Simulation summary

| formula | symmetry | system | method | theoretical Eg^dir [eV] |
|---|---|---|---|---|
| AgVO2(IO3)2 | Pccn, No. 56 | structure relaxed at the r²SCAN level | TASK | 1.51 |